Computed values

monoclinic ZrO2 (P21/c), La on Zr's site next to a vacancy of O, charge 0, spin 1/2, on the O site with 3 Zr at a mean 2.09 Å, about C1 symmetry, nucleus: Zr with 7 O at 2.04 to 2.29 Å, 3.46 Å from the atom with the most spin by PBEsol on HSE06 geometries (remark: hardly checked against measurements for such a metal; much of the isotropic part may be the PAW potential's error; the isotropic part is numerically unsure by about 3 MHz; the orbital term is left out, and may be large; the isotropic part lacks core polarization) => isotropic component of the ⁹¹Zr hyperfine tensor -9.18 MHz
HfZrO4 (Pc), Sr on Hf's site next to Y on Hf's site, polar orthorhombic phase, Hf and Zr in alternate (001) planes, charge 0, spin 1/2, about C1 symmetry, nucleus: Zr with 7 O at 2.06 to 2.23 Å, 2.13 Å from the atom with the most spin by PBEsol on HSE06 geometries (remark: a lower, rearranged state exists; the isotropic part is numerically unsure by about 3 MHz; the isotropic part lacks core polarization) => isotropic component of the ⁹¹Zr hyperfine tensor 9.81 MHz